Calculated properties

r2SCAN+rVV10 predicts that wurtzite AlN with B on 8.33% of the cation sites ((0001) film at -1% biaxial strain, one quasi-random Al44B4N48 cell) has a mean Born effective charge of Al (perpendicular to c) of 2.53 e, a mean Born effective charge of Al (along c) of 2.68 e, a mean Born effective charge of B (perpendicular to c) of 2.33 e, a mean Born effective charge of B (along c) of 2.37 e, a mean Born effective charge of N (perpendicular to c) of -2.51 e and a mean Born effective charge of N (along c) of -2.66 e.